Simulation summary

[r2SCAN+rVV10] bare molybdenum (110) substrate, band of the bend of SiH bonded to three Mo (the higher in wavenumber of 2 such; one mode per cell) at the reacting site after the step SiH3(NiPr2) → SiH3* + NiPr2*, cell area 1.1 nm² (remark: not checked against measurements; the product may have lower forms): infrared intensity I⊥ (per cell, field perpendicular to the surface plane) = 0.1 km/mol
[HSEsol] monoclinic HfO2, Nb_Hf–Sc_Hf complex, ground-state structure at each charge state q (remark: the supercell may bias an open shell's anisotropy; not checked against measurements): gradient of formation energy against tensile biaxial strain, (001) plane, charge -1, p-type limit (EF at VBM) = 18 meV/%, strain coefficient of the formation energy for uniaxial stress along [100], tension positive, charge state q = -1, EF = VBM = -43 meV/%
[RPBE on PBEsol geometries] Cu (Fm-3m), substitutional Nb (Cu site) at the 1/2⟨110⟩ dislocation of 60° character, slip vector 1/2⟨110⟩ on (111), line sense along ⟨110⟩, one defect per 7.6 Å of dislocation length (remark: the same calculation in r2SCAN missed its lab check): defect–dislocation binding energy, positive for attraction = 0.22 eV
[B3LYP-D4/C-PCM] intermediate in the aqueous cleavage of the Si-O bond of SiH(CH3)2-OSiH3 (a cluster model of a silylated oxide or low-k film) by HF, 3 further explicit waters, etchant at 1 mol/L, associative path; at this point: adduct: Si–O distance to the leaving group = 1.847 Å, Si-F bond length (entering group) = 1.906 Å, ∠(new ligand–central atom–leaving group) = 169 deg